Calculated properties

Calculations on Pt4SSe4Te3 [Pm, monoclinic] (+3.6% shear strain between [010] and [001]) with PBE+D3(BJ) yield an energy relative to the unstrained cell of 3.602 meV/atom and a shear stress of 1.538 GPa.

Calculations on HfBa2S4 [I4/mmm, tetragonal] (+1.5% biaxial strain in the (100) plane, other dimensions held) with PET-MAD-S 1.6 (machine-learned potential) yield an energy relative to the unstrained cell of 5.391 meV/atom and a mean in-plane stress, positive in tension of 2.017 GPa.

Calculations on NiS [Fm-3m, cubic] (+1% biaxial strain in the (001) plane) with CHGNet 0.3.0 (machine-learned potential) yield an energy relative to the unstrained cell of 4.780 meV/atom and a mean in-plane stress, positive in tension of 4.260 GPa.

With Tersoff (force field), we obtain for ordered Ge0.75Si0.25 [P-3m1, trigonal] (+2% biaxial strain in the (11-20) plane) an energy relative to the unstrained cell of 9.495 meV/atom and a mean in-plane stress, positive in tension of 3.354 GPa.

Calculations on TaVO5 [P21/m] (+3% biaxial strain in the (010) plane) with PET-OMat-S (machine-learned potential) yield an energy relative to the unstrained cell of 15.75 meV/atom and a mean in-plane stress, positive in tension of 5.695 GPa.

Calculations on Sn4Ge4SeTe7 [Cm, monoclinic] (-0.75% biaxial strain in the (100) plane) with PBEsol yield an energy relative to the unstrained cell of 0.732 meV/atom and a mean in-plane stress, positive in tension of -0.525 GPa.

Calculations on ZrCaO3 [P3m1, trigonal] (+2% biaxial strain in the (0001) plane, other dimensions held) with SevenNet-l3i5+D3(BJ) (machine-learned potential) yield an energy relative to the unstrained cell of 11.81 meV/atom and a mean in-plane stress, positive in tension of 7.088 GPa.

With MACE-MPA-0 (machine-learned potential), we obtain for rhombohedral BiBa2SbO6 (+1.6% biaxial strain in the (10-10) plane, other dimensions held) an energy relative to the unstrained cell of 6.617 meV/atom and a mean in-plane stress, positive in tension of 3.938 GPa.

Calculations on W2Si3C5 [R3m, rhombohedral] (-1% uniaxial strain along [0001]) with PET-OMAD-S (machine-learned potential) yield an energy relative to the unstrained cell of 1.458 meV/atom and a uniaxial stress, positive in tension of -4.190 GPa.

With PET-OMat-S (machine-learned potential), we obtain for Hf2SrBaO6 [P4/mmm, tetragonal] (-2% biaxial strain in the (100) plane) an energy relative to the unstrained cell of 13.89 meV/atom and a mean in-plane stress, positive in tension of -8.042 GPa.

Calculations on In2Ga3As5 [I-4m2] (+2.25% uniaxial strain along [110], other dimensions held) with PBEsol yield an energy relative to the unstrained cell of 3.559 meV/atom and a uniaxial stress, positive in tension of 2.035 GPa.

Calculations on ordered W0.5Mo0.5 [R3, rhombohedral] (+0.5% uniaxial strain along [1-100]) with PET-OMat-S (machine-learned potential) yield an energy relative to the unstrained cell of 0.330 meV/atom and a uniaxial stress, positive in tension of 1.256 GPa.

Calculations on PtRh [R-3m, rhombohedral] (-1.5% biaxial strain in the (10-10) plane) with SevenNet-l3i5 (machine-learned potential) yield an energy relative to the unstrained cell of 7.870 meV/atom and a mean in-plane stress, positive in tension of -5.696 GPa.

With PBE, we obtain for Zr5CaBa4O15 [Cmmm, orthorhombic] (-1% uniaxial strain along [001]) an energy relative to the unstrained cell of 1.252 meV/atom and a uniaxial stress, positive in tension of -2.759 GPa.

Calculations on MoCo [R-3m] (+1.5% biaxial strain in the (0001) plane, other dimensions held) with EAM (force field) yield an energy relative to the unstrained cell of 5.263 meV/atom and a mean in-plane stress, positive in tension of 3.841 GPa.

With RPBE, we obtain for Ni2GeSi [P21/m] (+1.6% biaxial strain in the (100) plane, other dimensions held) (remark: doubtful) an energy relative to the unstrained cell of 5.513 meV/atom.